Q: What does WC give for ScY₄LaO₉ (space group Cm) (remark: doubtful: it includes the strain energy of another functional's geometry)?
A: The E_form is -3.74 eV/atom.

Q: What does DFT-r2SCAN give for Ba3FeNb2O9 (space group P-3m1)?
A: The E_form is -2.98 eV/atom.